Simulation summary

We ran r²SCAN on a threefold-coordinated Si atom (two Si neighbors, one O neighbor, one dangling bond) near the substrate interface in Si(001)/SiO2/HfO2 model 2 (0.5 Å into the Si from interface 1, the upper (001) face of Si against SiO2, total charge 0, reaction: Si• + HCl → Si-Cl + H) (remark: one path at one site in one model; not checked against measurements) and found that its E_IS − E(DB⁰) − E(HCl, gas) is -0.20 eV, its E_TS relative to neutral DB + HCl(g) is 0.33 eV, its energy of the final state with respect to the neutral dangling bond plus free HCl is -0.09 eV and its reaction energy from isolated reactants to isolated products is -0.03 eV.